compound, space group, case, method, result
cubic YAuZnIn, "F-43m, cubic", -, r2SCAN meta-GGA, DOS near EF (about ±0.2 eV) 0.300 states/eV per atom; ⟨vF⟩ 10.02 10⁵ m/s; direction-averaged ωp 6.177 eV; ⟨ρλ⟩ (orientational average) 13.38 10⁻¹⁶ Ω m²
orthorhombic GaBiSe4, "Cmmm, orthorhombic", -, WC, DOS near EF (about ±0.2 eV) 0.877 states/eV per atom
tetragonal CaMgGa3, "I-4m2, tetragonal", on the lattice of CaZnGa3, BEEF-vdW, DOS near EF (about ±0.2 eV) 0.251 states/eV per atom
tetragonal AgCu2Sn, "I-4m2, tetragonal", on the lattice of AgCu2Al, DFT-LDA, DOS near EF (about ±0.2 eV) 0.226 states/eV per atom; ⟨vF⟩ 10.97 10⁵ m/s